Formula, Symmetry, Theory, Magnetic moment [μB per atom]
Y2CuFeO5, Pnma, r²SCAN+U, 0.00